Computed values

We ran RS-DDH on NaAgC2N2 (space group #166) and found that its photon energy at which the absorption coefficient reaches 10 μm⁻¹ is 5.101 eV, its spectral reflectance at 589 nm is 6.775 %, its 589 nm refractive index is 1.704, its 589 nm extinction coefficient is 0.000, its 193 nm refractive index is 1.484 and its 193 nm extinction coefficient is 0.254.
When Ga2Al2NAs3 (space group #115) (biaxially strained by +1.5% in the (001) plane) is calculated with DFT (r2SCAN), the photon energy at which the absorption coefficient reaches 10 μm⁻¹ is 1.841 eV, the spectral reflectance at 589 nm is 30.66 %, the 589 nm refractive index is 3.346, the 589 nm extinction coefficient is 0.642, the 193 nm refractive index is 1.719 and the 193 nm extinction coefficient is 2.801.
We ran hybrid DFT (HSE06) on ordered Sc0.25Al0.75N (space group #215) and found that its photon energy at which the absorption coefficient reaches 10 μm⁻¹ is 5.417 eV, its spectral reflectance at 589 nm is 13.41 %, its 589 nm refractive index is 2.155, its 589 nm extinction coefficient is 0.000, its 193 nm refractive index is 2.992 and its 193 nm extinction coefficient is 0.833.
When PtC2O4 (space group P21/c) is calculated with r2SCAN+rVV10, the photon energy at which the absorption coefficient reaches 10 μm⁻¹ is 1.880 eV, the spectral reflectance at 589 nm is 22.24 %, the 589 nm refractive index is 2.433, the 589 nm extinction coefficient is 0.855, the 193 nm refractive index is 2.085 and the 193 nm extinction coefficient is 0.882.
We ran DFT (r2SCAN) on Na2AlH5 (space group P4/mmm) (+3.6% biaxial strain in the (110) plane) and found that its photon energy at which the absorption coefficient reaches 10 μm⁻¹ is 5.193 eV, its spectral reflectance at 589 nm is 7.589 %, its 589 nm refractive index is 1.760, its 589 nm extinction coefficient is 0.000, its 193 nm refractive index is 2.607 and its 193 nm extinction coefficient is 0.847.
We ran hybrid DFT (HSE06) on SrCaZr2O6 (space group P4/mmm) and found that its photon energy at which the absorption coefficient reaches 10 μm⁻¹ is 5.838 eV, its spectral reflectance at 589 nm is 11.07 %, its 589 nm refractive index is 1.997, its 589 nm extinction coefficient is 0.000, its 193 nm refractive index is 2.766 and its 193 nm extinction coefficient is 0.451.
When SrRu2S6 (space group P-31m) is calculated with hybrid DFT (HSE06), the photon energy at which the absorption coefficient reaches 10 μm⁻¹ is 1.364 eV, the spectral reflectance at 589 nm is 35.50 %, the 589 nm refractive index is 3.618, the 589 nm extinction coefficient is 1.054, the 193 nm refractive index is 1.977 and the 193 nm extinction coefficient is 1.656.
We ran hybrid DFT (HSE06) on HfZrGe2O8 (space group #111) and found that its photon energy at which the absorption coefficient reaches 10 μm⁻¹ is 5.330 eV, its spectral reflectance at 589 nm is 12.89 %, its 589 nm extinction coefficient is 0.000, its 193 nm refractive index is 2.502 and its 193 nm extinction coefficient is 0.343.